formula & space group & system & theory & formation energy [eV/atom] & observed \\
\hline
lithium scandium magnesium germanide (Li$_{2}$ScMg$_{15}$Ge$_{9}$) & F222, No. 22 & - & r2SCAN meta-GGA & -0.4 & - \\
CaLuSi2 & P21/m & - & r2SCAN meta-GGA & -0.7 & - \\
Na$_{2}$BeSiSe$_{4}$ & Pc, No. 7 & - & r2SCAN meta-GGA & -1.0 & - \\
Ti$_{9}$Ta$_{3}$Sn$_{3}$C$_{8}$Bi$_{3}$ & Pm, No. 6 & - & r2SCAN meta-GGA & -0.7 & - \\
Zr12Pb5C8 & P63/mmc & - & DFT (PBEsol) & -0.8 & - \\
KNaMgSnSe$_{4}$ & I$\bar{4}$, No. 82 & - & r²SCAN+rVV10 & -1.1 & - \\
La$_{5}$NSe$_{4}$ & P$\bar{1}$, No. 2 & no spin & r2SCAN meta-GGA & -2.1 & - \\
molybdenum oxide (MoO$_{3}$) & Pnma, No. 62 & - & HSE06 hybrid DFT & -1.9 & formation enthalpy = -745.2 kJ/mol (molybdite, 298 K) \\
silver zinc gallium selenide (AgZnGaSe$_{3}$) & Cm, No. 8 & - & r²SCAN+rVV10 & -0.6 & - \\
orthorhombic PrBO$_{3}$ & - & - & r2SCAN meta-GGA & -3.3 & - \\
Zr3TiIn4Si6Te2 & Amm2 & - & r2SCAN meta-GGA & -0.5 & - \\
LaNi$_{3}$ intermetallic & Pmma, No. 51 & - & r²SCAN+rVV10 & -0.2 & LaNi3 (R-3m): formation enthalpy = -84.1 kJ/mol \\